{"formula": "Al2 Co2 Ir1 Rh1 Ti2", "sg": "P4̄m2", "xc": "TM", "remark": "doubtful: it includes the strain energy of another functional's geometry", "enthalpy of formation [eV atom⁻¹]": -0.81}
{"formula": "hafnium titanium tantalum silicide (Hf₃TiTa₄Si₄)", "sg": "Amm2", "case": "-2% uniaxial strain along [010]", "xc": "r2SCAN", "unit-cell parameter a [Å]": 5.386, "b-axis lattice constant [Å]": 5.276, "unit cell dimension c [Å]": 14.52, "volumetric mass density [g/cm³]": 11.43, "mean nearest-neighbor separation [Å]": 2.682, "minimum first-shell distance around Hf [Å]": 2.696}
{"formula": "intermetallic Nb₂Co₃Zn₂", "sg": "R3̄m", "case": "spins ferromagnetic", "xc": "HISS", "density of electronic states g(E) within roughly 0.4 eV on either side of the Fermi level [states/eV per atom]": 0.353, "spin polarisation near the Fermi level [%]": 10.20, "highest spin moment of any atom [μ_B]": 1.829}
{"formula": "InGaN2", "sg": "Pmc21", "xc": "PBEsol", "electron effective mass [mₑ]": 0.07}
{"formula": "strontium gadolinium fluoride (SrGdF₅)", "sg": "P4/mmm", "xc": "HSE06", "theoretical bandgap [eV]": 8.16}
{"formula": "lithium niobite (LiNbO₂)", "xc": "PBEsol", "directional harmonic mean hole mass ⟨1/m_h*⟩⁻¹ [mₑ]": 0.637}
{"formula": "C₅H₅ClISb", "sg": "P2₁/m", "xc": "r²SCAN+D3(BJ)", "average first-shell bond length around the Sb site [Å]": 2.048}
{"formula": "scheelite-type lutetium orthovanadate", "case": "+1.5% shear strain between [001] and [100]", "xc": "r2SCAN", "electron effective mass [mₑ]": 2.25}